{"compound": "Mn₅Si₃O₁₂", "space_group": "C2/c", "method": "r2SCAN meta-GGA", "theoretical density [g/cm^3]": 4.43, "decomposition energy ΔE_d (compound minus competing phases) [meV/atom]": 49, "cohesive energy (E_coh) [eV atom⁻¹]": 5.65}
{"compound": "Zn₅AgCu₄(111) surface", "space_group": "P4/mmm", "method": "r2SCAN meta-GGA", "work function Φ [eV]": 4.62}
{"compound": "Zn₃Ni₄Mn(110) surface", "space_group": "I4/mmm", "method": "r2SCAN meta-GGA", "E_surf [J m-2]": 1.89}
{"compound": "PdGe₂Si₂₁O₄₈(111̄) surface", "space_group": "C2", "method": "r2SCAN meta-GGA", "remark": "may be polar", "E_surf [J m-2]": 1.40}
{"compound": "MoTmO₄", "space_group": "C2/c", "method": "r2SCAN meta-GGA", "theoretical density [g/cm^3]": 7.76, "decomposition energy ΔE_d (compound minus competing phases) [meV/atom]": 12}
{"compound": "NbMnO₄", "space_group": "P1̄", "method": "r2SCAN meta-GGA", "largest atom-resolved magnetic moment [μB]": 3.23, "magnetization [T]": 0.00, "energy of the lowest non-ferromagnetic order relative to the ferromagnetic state [meV per magnetic atom]": -26}
{"compound": "chalcopyrite CuAlSe2", "space_group": "I-42d", "method": "DD-RSH-CAM with spin-orbit coupling", "calculated electronic band gap [eV]": 2.99, "lab value": "band gap 2.6 eV"}
{"compound": "Hg₇WAs₁₆", "space_group": "P1", "method": "r2SCAN+rVV10", "V/N [Å³ per atom]": 25.3}
{"compound": "HgCu₂SiSeS₃(110) surface", "space_group": "Cm", "method": "band alignment (HSE06, as a correction to r2SCAN+rVV10)", "remark": "about 0.4 eV less on a face of like energy; a learned potential puts a cut that couldn't be used 0.12 J/m² lower", "CBM energy above the H⁺/H₂ level at pH 7 (HSE06) [eV]": -0.09, "minimum HSE06 band-edge margin of the lowest-energy surface for straddling the water redox potentials at neutral pH [eV]": -0.09}
{"compound": "Al₄CdSb₄S", "space_group": "R3m", "method": "HSE06 hybrid DFT", "p-type Fermi surface complexity factor calculated with the HSE06 hybrid functional": 1.7, "minimum effective mass of holes over all directions at the HSE06 level [m_0]": 0.20, "largest eigenvalue of the HSE06 hole effective mass tensor [m_0]": 9.42, "minimum same-k energy spacing between the topmost valence band and the next near the valence band maximum in HSE06 [eV]": 0.21, "assured hole Fermi surface complexity factor (HSE06)": 1.7, "assured hole DOS mass m_dh calculated with the HSE06 hybrid functional [m_0]": 0.43}
{"compound": "TaTc", "space_group": "Pm-3m", "system": "(110) surface", "method": "BEEF-vdW, on RPBE's structures", "E_ads(H) from BEEF-vdW [eV]": -0.75}
{"compound": "PbCo₁₅C₁₆O₄₈", "space_group": "R3̄", "method": "r2SCAN+U", "calculated SOC-corrected band gap [eV]": 3.08}
{"compound": "ScBi₆Y₁₇O₃₆(120) surface", "space_group": "P1", "method": "r2SCAN meta-GGA", "remark": "may be polar", "E_surf [J m-2]": 1.09}
{"compound": "Ag₃NSeO₃", "space_group": "R3c", "method": "r2SCAN+rVV10", "theoretical density [g/cm^3]": 6.64, "decomposition energy ΔE_d (compound minus competing phases) [meV/atom]": 331, "cohesive energy (E_coh) [eV atom⁻¹]": 3.31}
{"compound": "B-phase VO₂(001) surface", "method": "r2SCAN+U", "work function Φ [eV]": 6.20, "lab value": "VO2 (P21/c): work function 4.81 eV"}
{"compound": "TiPbO₄", "space_group": "I4₁md", "method": "HSE06 hybrid DFT", "calculated electronic band gap [eV]": 2.52}